Calculated properties

We ran PET-OMAD-S+D3(BJ) (machine-learned potential) on ordered InP₀.₂₅As₀.₇₅ [Amm2] and found that its volume is 27 Å³ per atom.

When KRuBi₂O₆ [R3] ((0001) in-plane biaxial strain of -2.4%) is calculated with DFT (LDA), the density of states within about 0.2 eV of the Fermi level is 0.542 states/eV per atom, the spin polarisation near the Fermi level is -19.80 % and the largest spin moment on one atom is 0.367 μB.